DFT results

When the etch step (*NH)(*O)2SiF + HF(g) + H2O(g) → (*NH)(*O)SiF2 + *OH + H2O(g) (HF breaking the Si-O back bond, with H2O as the proton's relay; NH in place of one of the site's O neighbours) on low-cristobalite SiO2(101) carrying 4.9 single silanol (≡Si–OH) sites per nm² (periodic slab with a lateral area of 1.63 nm²) is calculated with RPBE//r2SCAN+rVV10 (remark: not checked against measurements), the ΔE_ads of the co-adsorbed reactant pair (negative if favorable) is -0.71 eV, the energy of reaction for infinitely separated reactants and products is 0.48 eV, the reaction energy from separated reactants to separated products at the most favorable site found is -0.05 eV and the energy change on forming the adsorbed products from the separated reactants is 0.13 eV. We ran HSE06 on r2SCAN geometries on an O atom (bonded to 2 Ga and 1 Zn at 1.84 to 1.94 Å) in InGaZnO4 quenched into the amorphous state at 3 K ps⁻¹ (sample 2, generated by quenching, no defect introduced) (remark: such values missed their lab check; a learned potential made the glass; the sign means little, as η is near 1) and found that its ¹⁷O NMR quadrupolar coupling parameter C_Q is 4.93 MHz. We ran r2SCAN+rVV10 with HSE06 band edges + a hydrogenic model with r2SCAN's band mass on W-site vanadium in 2H-tungsten disulphide (space group P63/mmc) (remark: less sure for a partly filled d or f shell; this method missed its lab check) and found that its charge-state transition level (0/-1) referenced to the VBM is 0.09 eV and its charge-state transition level (0/-1) under the CBM is 1.49 eV. We ran a mean-field microkinetic model on r2SCAN+rVV10//rev-vdW-DF2 (worse than guessing on published processes) on thermal ALD of Mo on Mo(321) from Mo(C6H6)2, then NH3 (doses: 10 Pa for 2 s then 100 Pa for 10 s, with 5 s purges) (remark: this model missed its lab check; every site acts as a step edge in the model; the precursor already loosens a ligand as it lands; the model has no sink for the precursor's carbon, so any that stays limits growth; saturation is unsure, as dense layers rebuild the surface; no growth of Mo, with solid MoC favoured; that may be false, as this functional puts deposition too far uphill; the lack of growth may be false, as a ligand can't leave in the model) and found that its net Mo deposition per ALD cycle at 100 °C is 0.00 atoms/nm².